Computed values

Q: What does PET-MAD-S 1.6 (machine-learned potential) give for GaCuW2 in Pmmm?
A: The V/N is 14.5 A^3/atom.

Task: estimate the PET-OMAD-S+D3(BJ) (machine-learned potential) result for gallium monochloride in C2/m.
Answer: minimum optical phonon frequency ω_min at the Γ point (imaginary modes negative) 63.78 1/cm

Q: What does r2SCAN+D3(BJ) give for SbNS2F6 in C2/m?
A: The V/N is 16.4 A^3/atom.

Task: estimate the AM05 result for MgAs2 in P2_1/m.
Answer: formation enthalpy -0.17 eV per atom

Task: estimate the SevenNet-0 (machine-learned potential) result for cubic Laves phase Co2Nb.
Answer: minimum optical phonon frequency ω_min at the Γ point (imaginary modes negative) 53.82 1/cm

Q: What does TM give for Sc2Ba2O5 in P4/mmm?
A: The calculated minimum direct band gap is 1.350 eV.

Q: What does HSE give for AgYTe2 in C2/m?
A: The calculated minimum direct band gap is 1.891 eV.

Task: estimate the r²SCAN result for Cu3Zr3SiGe2 in P-62m.
Answer: formation enthalpy -0.60 eV per atom

Task: estimate the r²SCAN result for Sn2Ag in Fm-3m.
Answer: minimum optical phonon frequency ω_min at the Γ point (imaginary modes negative) 85.67 1/cm

Task: estimate the HSE result for PtNiNb in C2/c.
Answer: shear sound speed (polycrystalline) 2.534 km/s and θD from the mean sound velocity 349.2 K

Task: estimate the r2SCAN+rVV10 result for NiYB2 in Amm2 (ε_[100] = +0.75%, uniaxial).
Answer: density of states N(E) averaged over approximately EF ± 0.2 eV 0.567 states/eV per atom, ⟨vF⟩ 2.839 10⁵ m/s, energy difference ΔE with respect to the unstrained lattice 0.443 meV/atom and uniaxial stress σ (positive in tension) 1.277 GPa

Q: What does HSE give for Cs3OI in Pm-3m?
A: The calculated minimum direct band gap is 1.471 eV and the mh* (harmonic average over directions) is 0.982 m₀.